Calculated properties

(0001) face of AlN with three quarters of its outermost aluminum atoms bound to NH₂ and the remainder to NH₃, F atom (no bond to the surface; accepting 3 H bonds from N) of reacted XeF2 (split into Xe (with no bond to the surface), F (with no bond to the surface) and F (on Al)), at a coverage of 1.00/nm² / PBEsol ΔSCF on r2SCAN+rVV10 geometries (remark: its lab check passed, but had no case like this; the slab has an unscreened polarization field; the slab's own field lowers the top's lines by roughly 0.55 eV against the substrate's; other products may be lower) / core-level F 1s binding energy (from the vacuum level of the adsorbate-free surface, calibrated to one measured line) 686.35 eV
a free-standing (100) film of 6 cation layers cut from polar orthorhombic (Pca21) Hf0.5Zr0.5O2, polar axis c, Hf and Zr in alternate planes, with 2 × (O replaced by NH) on each face per 26 Å² cell / r2SCAN on r2SCAN+rVV10 geometries (remark: not checked against measurements; sensitive to the arrangement of H) / vacuum level at the polarization's positive face minus that at its negative face -0.17 eV
gas-phase electron-impact dissociative ionization SiBr₂I + e⁻ → Br⁺ + SiBrI + 2e⁻ / B2GP-PLYP-D3(BJ)//ωB97X-D3(BJ) (remark: not checked against measurements) / thermochemical threshold energy at 0 K 13.93 eV
amorphous SiO2 with 4.1 OH per nm², tricarbonyl(trimethylenemethane)ruthenium adsorbed on a full inhibitor layer of CF3COOH (bound by CF3COOH + OH* → C2O2F3* + H2O; 3.4 per nm²), less one molecule per cell,, 1.45 nm² cell / HSE06-D3(BJ)//r2SCAN+rVV10 (remark: not checked against measurements; one patch of a glass that a learned potential made; the slab has a lower form) / molecular adsorption energy (negative if bound) -0.60 eV
free pair of neutral silicon and palladium atoms, lowest-energy electronic solution found, vs. two non-interacting atoms / scalar-relativistic PBE0 (remark: not checked against measurements) / interaction energy (1.1 Å apart) 59.18 eV / interaction energy (1.2 Å apart) 35.47 eV / interaction energy (1.3 Å apart) 20.92 eV / interaction energy (1.4 Å apart) 11.72 eV / interaction energy (1.5 Å apart) 5.814 eV / interaction energy (1.6 Å apart) 2.070 eV
Au on S's site in free-standing monolayer 1T-SnS2 / r2SCAN+rVV10 / most stable charge with Fermi level in mid gap 1 e
a-InGaZnO (In:Ga:Zn = 5:1:3), O atom (bonded to 3 In and 1 Zn; 3.47 Å from the defect) at an O vacancy holding two H (charge +2; as one H on metal and a hydroxyl; the missing O was bonded to 3 In and 1 Zn; nearest metals In at 2.1 Å, In at 2.1 Å, In at 2.6 Å, Zn at 2.7 Å and In at 3.6 Å) / r²SCAN (remark: such values missed their lab check; a learned potential made the glass; includes a lasting rearrangement of the glass) / quadrupole coupling C_Q of ¹⁷O -2.57 MHz / field-gradient asymmetry η 0.62
4H-SiC (P63mc), interstitial Au, in its lowest form at each charge / r²SCAN (remark: not checked against measurements) / transition level above valence band (+1/-1) 1.81 eV / pressure coefficient of the transition level's height above the valence band (+1/-1) 10 meV/GPa / pressure coefficient of the transition level's depth below the conduction band (+1/-1) -8 meV/GPa